Computed values

formula	space group	case	method	remark	result
Ag1 Au1 S4	P2/c, no. 13	-	HSE06	-	a-axis length 8.042 Å; unit-cell edge length b 4.385 Å; c-axis length 8.565 Å; crystal density 5.610 g/cm^3; ⟨d_NN⟩ 2.182 Å; β (conventional cell) 121.9 degrees
Fe1 Ni8 Pt2	C2/m, no. 12	(100) slab, 12.3 Å slab	HISS	doubtful: the cells may be in different spin or electronic states, so their differences needn't come from the stated change	magnetic moment per atom 1.00 μ_B/atom
Ag2GaAlO4	I-4	Si substituting for Ga, 1 in 4	HSE06	doubtful: it includes the strain energy of another functional's geometry	substitution energy -2.56 eV
C1 Fe2 Ge2 Sc1 Y1	Cm, no. 8	neutral Fe(C), 28-site supercell, all Δμ = 0 relative to the elemental phases	PBEsol	-	ΔE_f 2.65 eV
Zr3Au2Al	Fd-3m	Cu substituting for Au, 1 in 8	r2SCANh	-	computed E_LUMO − E_HOMO 0.030 eV
As1 Fe3	P63/mmc, no. 194	-	PBEsol	-	DOS near E_F (about ±0.2 eV) 0.982 states/eV per atom; near-E_F spin polarization -19.24 %; isotropic shear modulus μ (Hill approximation) 41.21 GPa; E_Hill 113.2 GPa; C11 231.7 GPa; C12 125.8 GPa
Ca2 N5 W2	C2/m, no. 12	(001) slab, 22.8 Å slab	r2SCAN+D3(BJ)	-	surface energy per unit area 0.98 J m-2
Hf1 Se2 Te4 Zr2	Cm, no. 8	sheet, 2 ML	rVV10	-	DOS near E_F (about ±0.2 eV) 0.235 states/eV per atom
CoNiCu2	R-3m	(11-20) surface, 7.4 Å film	PBEsol	-	surface energy per unit area 2.37 J m-2
Hf2SnS4Se2	Cm	sheet, 1 layer	HSE06+D3	-	computed direct band gap 2.171 eV
C1 Mo1 Ti1	R3m, no. 160	-	HSE12	-	DOS near E_F (about ±0.4 eV) 0.411 states/eV per atom
KGaH2	Cmcm	(001) surface, 9.0 Å film	r2SCAN	-	computed E_g 0.72 eV
MgY2Al	P4/mmm	Sn substituting for Al, 1 in 8	r2SCAN	-	DOS near E_F (about ±0.4 eV) 0.628 states/eV per atom
ScSbSe2Te	Cm	sheet, 2 layers	HSE06+D3	-	computed direct band gap 0.588 eV
WNi8	I4/mmm	(001) surface, 5.3 Å film	PET-OMat-S (machine-learned potential)	-	surface energy per unit area 2.62 J m-2
VWPd	P4/nmm	-	r2SCAN	doubtful: the cell and its end members may not have kept one structure	formation energy referenced to the P4/nmm phases of V2Pd and W2Pd 52.31 meV/atom
Cd1 O3 Sr2	Immm, no. 71	(100) slab, 10.6 Å slab	HSE06	-	⟨d_NN⟩ 2.297 Å; film thickness t from the outermost nuclear positions 8.993 Å; min. internuclear distance 2.165 Å
HfTi2GeO8	Pm	neutral Hf-on-Ti antisite (site 2 of 2), 24-atom cell	HSE06	-	computed largest gap near E_F 4.889 eV; computed E_LUMO − E_HOMO 4.889 eV
Ga1 Mg6 Zn1	C2/m, no. 12	neutral Ga(Zn), 32-site supercell, all Δμ = 0 relative to the elemental phases	HSE06	doubtful: it includes the strain energy of another functional's geometry	ΔE_f -0.06 eV
Fe2 O9 Ru1 Sr3	P-3m1, no. 164	Mn(Fe), substitution level 1/6	r2SCAN+rVV10	-	DOS near E_F (about ±0.4 eV) 0.155 states/eV per atom; near-E_F spin polarization 8.20 %; net spin magnetic moment per cell 33.86 μ_B; largest atomic spin magnetic moment 3.642 μ_B
Cr1 N6 Ti5	C2/m, no. 12	Hf(Ti) (site 3 of 3), substitution level 1/15	PBEsol	not the ground state	substitution energy 0.34 eV
Ca1 In6 Pd6	C2/m, no. 12	neutral Va(Pd) (site 1 of 2), 26-site supercell, all Δμ = 0 relative to the elemental phases	PBEsol	-	ΔE_f 1.61 eV
C1 Fe2 Sc1 Si1	Cmcm, no. 63	-	r2SCAN	-	DOS near E_F (about ±0.4 eV) 0.772 states/eV per atom; isotropic shear modulus μ (Hill approximation) 92.88 GPa; E_Hill 241.6 GPa; Voigt-Reuss-Hill Poisson ratio ν_VRH 0.301; aggregate compressional wave velocity V_P 7.724 km s⁻¹; v_t (polycrystal) 4.124 km s⁻¹
Al6 Co1 Rh3 Ru2	I4/mmm, no. 139	neutral Va(Rh) (8-fold site), 24-atom supercell	HSE12s	-	DOS near E_F (about ±0.4 eV) 0.170 states/eV per atom